{"formula": "Hf2Ta2Al3", "sg": "P6/mmm", "xc": "r2SCAN", "remark": "−3.43 eV and −3.51 eV on other faces", "S adsorption energy (r2SCAN) [eV]": -2.88}
{"formula": "V2WMo", "sg": "Fm-3m", "case": "(110) surface", "xc": "r2SCAN", "S adsorption energy (r2SCAN) [eV]": -3.40, "r2SCAN-calculated ΔΔE_ads(H − S) [eV]": 2.39}
{"formula": "BaPd2Au3", "sg": "P6/mmm, no. 191", "case": "(10-10) facet, slab: large", "xc": "r2SCAN", "S adsorption energy (r2SCAN) [eV]": -1.62}
{"formula": "PdSe", "sg": "P42/m, no. 84", "case": "(121) facet, slab: large", "xc": "r2SCAN", "S adsorption energy (r2SCAN) [eV]": -0.40}
{"formula": "LiV2N3", "sg": "Cmcm, no. 63", "case": "(010) facet, slab: large", "xc": "r2SCAN", "S adsorption energy (r2SCAN) [eV]": -0.59}
{"formula": "Cr5Ge3C", "sg": "P63/mcm", "case": "(10-10) surface, slab: large", "xc": "r2SCAN", "S adsorption energy (r2SCAN) [eV]": -1.73}
{"formula": "Ta4Mo3Fe", "sg": "Pmmm, no. 47", "case": "(112) facet, slab: large", "xc": "r2SCAN", "S adsorption energy (r2SCAN) [eV]": -3.37}
{"formula": "Nb2Be3Al", "sg": "P63/mmc, no. 194", "case": "(0001) facet, slab: large", "xc": "r2SCAN", "S adsorption energy (r2SCAN) [eV]": -2.76}